First-principles data

Formula  Symmetry  Case  Method  Result
Cu₂BeS₂  I-42d  -  r2SCAN+rVV10  V/N 16 Å3/atom
UPdAs  P6₃/mmc  -  r²SCAN  density 10.97 g/cm³; ΔE vs. competing phases 14 meV/atom; density of states at the Fermi level 0.12 per eV per atom
K₃Ir₂O₇  I4/mmm  -  r²SCAN  K0 97 GPa
Sr₃LaCd₄  Im-3m  -  r²SCAN  calculated energy band gap 0.0 eV
calcium dihydroxide  Fdd2  -  HSE06  calculated energy band gap 6.5 eV
Ni₂FeCl₇  P-1  -  r2SCAN+rVV10  maximum on-site magnetic moment 3.87 Bohr magnetons; magnetization 0.06 T; min(E_non-FM) − EFM -14 meV per magnetic atom
LiC₄N₃  C2/m  no spin  r2SCAN+rVV10  density 1.50 g/cm³; cohesive energy 5.73 eV/atom
Sc₂Zr₃Sb₃  P6₃/mcm  -  r²SCAN  maximum on-site magnetic moment 0.33 Bohr magnetons; magnetization 0.10 T; absolute DOS spin polarization at EF 28 %; min(E_non-FM) − EFM 1 meV per magnetic atom